Calculated properties

Formula & Case & Functional & Result \\
\hline
antipolar Pbca phase of ZrO2 with Ba substituted on 3.12% of the cation sites and 1.56% of the O sites vacant for charge compensation & lattice-matched to the polar phase's (111) plane under 0% biaxial strain, own minimum-energy orientation, cation disorder from a single Zr31BaO63 SQS & r²SCAN+rVV10 & average Bader charge per Ba atom 1.54 e; average Bader charge per Zr atom 2.69 e; average Bader charge per O atom -1.34 e \\
Ba-doped polar orthorhombic HfO2 (Pca2₁) with Ba on 3.12% of cation sites and charge-compensating vacancies on 1.56% of O sites & lattice-matched to the polar phase's (111) plane under +2% biaxial strain, own minimum-energy orientation, cation disorder from a single Hf31BaO63 SQS & r²SCAN+rVV10 & average Bader charge per Ba atom 1.53 e; average Bader charge per Hf atom 2.73 e; average Bader charge per O atom -1.37 e \\
monoclinic P21/c Hf0.5Zr0.5O2 with 3.12% cation-site Ba doping and 1.56% of O sites vacant for charge compensation & lattice-matched to the polar phase's (001) plane under -3% biaxial strain, own minimum-energy orientation, cation disorder from a single Zr16Hf15BaO63 SQS & r²SCAN+rVV10 & average Bader charge per Ba atom 1.52 e; average Bader charge per Hf atom 2.71 e; average Bader charge per Zr atom 2.67 e; average Bader charge per O atom -1.35 e \\